Formula & System & Theory & Remark & Core-level O 1s binding-energy shift (relative to its element's mean in the defect-free film) [eV] \\
\hline
low-density amorphous InGaZnO$_4$ (5.53 g/cm³) & O atom (neighbours Ga at 1.85 Å (which has 4 O), In at 2.07 Å (4 O), In at 2.16 Å (5 O); 2.84 Å from the defect) at an O vacancy (charge +2; the missing O was bonded to 1 In, 1 Ga and 1 Zn; nearest metals Ga at 1.8 Å, Zn at 1.8 Å, In at 2.2 Å, Zn at 2.8 Å and Zn at 3.3 Å) & r2SCAN ΔSCF & not checked against measurements; a learned potential made the glass; without the cell's charged background, about 0.2 eV higher per unit of positive charge & -0.02 \\